When Sn on Hf's site next to Ta on Hf's site in monoclinic HfO2 (space group P21/c) is calculated with DFT (r2SCAN) (remark: some electrons of Sn_Hf–Ta_Hf(-3) may be the host's own), the binding energy (positive if they attract) (Sn_Hf(-2) + Ta_Hf(-1) → Sn_Hf–Ta_Hf(-3)) is -0.19 eV.

We ran hybrid DFT (HSE06) on the (11-1) facet of CeNbO₄ (space group C2/c, no. 15) (terminated by O over Ce, from the bulk band edges) and found that its ionization energy is 3.97 eV.

We ran DFT (r2SCAN) on the (0001) facet of NdZnSn (space group P6₃/mmc, no. 194) (terminated by Nd over Zn) and found that its work function is 3.03 eV.

We ran DFT (r2SCAN) on the (10-10) facet of Nd(ClO₄)₃ (space group P6₃/m, no. 176) (terminated by a half-occupied layer of O over a half-occupied layer of O and Cl) (remark: 4f levels left out) and found that its filled surface states above valence top is 0.44 eV, its empty surface states below conduction bottom is 0.24 eV and its tensile surface stress averaged over directions is 0.5 N/m.

We ran r2SCAN+rVV10 on a neutral In vacancy in InBi (space group P4/nmm) (In-rich) (remark: ends as Bi on In's site beside a vacancy of Bi) and found that its formation energy is 1.07 eV.

When the complex formed by gallium-site titanium and an oxygen interstitial (Ti_Ga–Oᵢ) in monoclinic Ga₂O₃ is calculated with DFT (r2SCAN), the transition level above valence band (+2/+1) is -0.16 eV and the transition level above valence band (+1/-1) is 1.54 eV.

When V on Al's site in Al2GeSe (space group I-42d) (in the growth that favours it most) is calculated with r2SCAN with HSE06 band edges, the formation energy with Fermi level at valence band top (charge +2) is 2.54 eV, the formation energy with Fermi level at valence band top (charge +1) is 2.20 eV, the formation energy with Fermi level at valence band top (charge 0) is 2.39 eV, the formation energy with Fermi level at valence band top (charge -1) is 3.94 eV and the formation energy with Fermi level at valence band top (charge -2) is 6.24 eV.

We ran r2SCAN with HSE06 band edges on N on O's site in Ba3Nb2O2(PO4)4 (space group P-1) (site 2i at 0.05 0.19 0.22) and found that its emission width at 300 K (electron capture at charge 0) is 0.81 eV.

When the (110) facet of sillenite Bi₁₂GeO₂₀ (terminated by a half-occupied layer of Bi over 3 O, from the bulk band edges) is calculated with DFT (r2SCAN), the electron affinity is 2.76 eV.

We ran DFT (r2SCAN) on the (011) facet of Fe₃B₄ (space group Immm, no. 71) (terminated by B over Fe) and found that its work function is 5.21 eV.

We ran hybrid DFT (HSE06) on Pt migration by the interstitial mechanism in Al2O3 (corundum, charge +2, unpaired electrons: 2) (remark: If the spin changes on the way, to 0 unpaired electrons, the barrier in r2SCAN could be as low as 1.50 eV; If the spin changes on the way, to 0 unpaired electrons, the barrier in HSE06 could be as low as 1.47 eV; this method missed its lab check) and found that its migration barrier (in all three dimensions) is 2.62 eV.

When the (001) facet of Ag₂Ti₂P₂S₁₁ (space group Pnma, no. 62) (terminated by 3 S over 2 Ti, from the bulk band edges) is calculated with hybrid DFT (HSE06), the electron affinity is 4.52 eV.

When an arsenic vacancy (V_As) in ordered GaAs₀.₂₅P₀.₇₅ (space group P-43m, no. 215) is calculated with hybrid DFT (HSE06) (remark: further charges may be stable), the transition level above valence band (+3/+1) is 0.16 eV, the transition level below conduction band (+3/+1) is 1.79 eV, the transition level above valence band (+1/-1) is 0.95 eV and the transition level below conduction band (+1/-1) is 0.99 eV.

We ran DFT (r2SCAN) on Ca₂Ru₂O₇ (space group Fd-3m, no. 227) and found that its nearest neighbours (Ru–O) is 1.93 Å and its nearest neighbours (Ca–O) is 2.21 Å.

We ran r2SCAN+rVV10 on Al₂S₃ (space group Cmc2₁, no. 36) and found that its layer thickness between outermost nuclei is 6.78 Å, its layer spacing in the crystal is 9.30 Å and its shortest contact between layers is 3.83 Å.

When the (0001) facet of RbGdS₂ (space group R-3m, no. 166) (terminated by a half-occupied layer of Rb over S) is calculated with r2SCAN+rVV10, the outer atoms move out from slab middle (Rb) is -0.31 Å.

When a selenium vacancy (V_Se) in In₂TeSe₄ (space group I4/m, no. 87) is calculated with DD-RSH-CAM, the transition level above valence band (+2/0) is 0.71 eV, the transition level below conduction band (+2/0) is 1.48 eV, the transition level above valence band (0/-2) is 1.85 eV and the transition level below conduction band (0/-2) is 0.34 eV.

When selenium-site nitrogen (N_Se) in Mg₃Te₂Se (space group Cc, no. 9) is calculated with r2SCAN+rVV10 with HSE06 band edges (remark: further charges may be stable), the zero phonon line (electron capture at charge 0) is 2.53 eV, the relaxation energy (electron capture at charge 0) is 0.49 eV, the mean phonon energy (electron capture at charge 0) is 25 meV, the lower bound on the Huang Rhys factor (electron capture at charge 0) is 19.4, the classical barrier to nonradiative capture (electron capture at charge 0) is 2.15 eV and the emission peak if radiative (electron capture at charge 0) is 2.05 eV.

We ran DFT (r2SCAN) on the (10-11) facet of HfNb₂C₃ (space group P-3m1, no. 164) (terminated by a half-occupied layer of C over Hf) and found that its work function is 3.84 eV.

We ran hybrid DFT (HSE06) on the (10-17) surface of molysite (FeCl3) (space group R-3) (ending in Cl over Fe, from the bulk band edges) and found that its ionization energy is 8.82 eV.

We ran r2SCAN+rVV10 with HSE06 band edges on Mg on Al's site in CuHg2AlSe4 (space group I-4) (in the growth that favours it most) and found that its formation energy with Fermi level in mid gap is 0.58 eV.

We ran r2SCAN with HSE06 band edges on an aluminum interstitial (Alᵢ) in Ca₂Al₂O₅ (space group Fmmm, no. 69) (remark: further charges may be stable) and found that its transition level above valence band (+3/+1) is 4.35 eV and its transition level below conduction band (+3/+1) is 0.81 eV.

We ran DFT (r2SCAN) on the (10-10) facet of YScO₃ (space group P6₃/mmc, no. 194) (terminated by ScO₂ over Y₂O₂) and found that its surface energy is 1.25 J/m².

When oxygen-site nitrogen (N_O) in Hf₃SnO₈ (space group P2, no. 3) (Wyckoff 2e, fractional coordinates (0.23, 0.92, 0.33), defect formation energy minimized over allowed chemical potentials) is calculated with r2SCAN with HSE06 band edges, the formation energy with Fermi level at valence band top (charge +1) is 1.71 eV, the formation energy with Fermi level at valence band top (charge 0) is 3.04 eV and the formation energy with Fermi level at valence band top (charge -1) is 5.54 eV.

When Au and Zn on each other's sites in AuZn3 (space group Pm-3n) (charge: 0) is calculated with DFT (r2SCAN), the energy to exchange two nearby atoms is 0.39 eV.

When a selenium interstitial (Seᵢ) in KCu₂NbSe₄ (space group Ama2, no. 40) (at the allowed chemical potentials that minimize its formation energy) is calculated with r2SCAN+rVV10 with HSE06 band edges, the formation energy with Fermi level at valence band top (charge +2) is 0.99 eV, the formation energy with Fermi level at valence band top (charge +1) is 0.77 eV, the formation energy with Fermi level at valence band top (charge 0) is 0.36 eV, the formation energy with Fermi level at valence band top (charge -1) is 2.19 eV and the formation energy with Fermi level at valence band top (charge -2) is 4.37 eV.

When the (10-11) facet of Sn₄As₃ (space group R-3m, no. 166) (terminated by As over Sn, Sn, As and Sn) is calculated with r2SCAN+rVV10, the surface energy is 0.64 J/m².

When a dilute Al solute in YMg2Cu9 (space group P63/mmc) is calculated with DFT (r2SCAN) (remark: it replaces Cu; with a chemical potential of -0.1 eV for the replaced atom), the heat of solution from its element is -0.68 eV.

When the complex formed by tin-site indium and oxygen-site nitrogen (In_Sn–N_O) in tetragonal rutile SnO₂ is calculated with DFT (r2SCAN), the transition level above valence band (+3/-1) is 0.49 eV.

When the (010) facet of ordered In₀.₅Ga₀.₅Br₂ (space group P2/c, no. 13) (terminated by 2 Br over In, from the bulk band edges) is calculated with hybrid DFT (HSE06), the electron affinity is 3.51 eV.

We ran r2SCAN with HSE06 band edges on N on O's site in BaGeTeO6 (space group P-6c2) and found that its zero phonon line (hole capture at charge -1) is 2.91 eV, its relaxation energy (hole capture at charge -1) is 1.15 eV, its mean phonon energy (hole capture at charge -1) is 59 meV, its lower bound on the Huang Rhys factor (hole capture at charge -1) is 19.3, its classical barrier to nonradiative capture (hole capture at charge -1) is 0.68 eV and its emission peak if radiative (hole capture at charge -1) is 1.76 eV.

We ran DFT (r2SCAN) on a neutral magnesium vacancy (V_Mg) in CuMg₃O₄ (space group Cmmm, no. 65) (Wyckoff position 2b (0.5, 0, 0), in the Mg-rich limit) and found that its unrelaxed formation energy is 6.85 eV.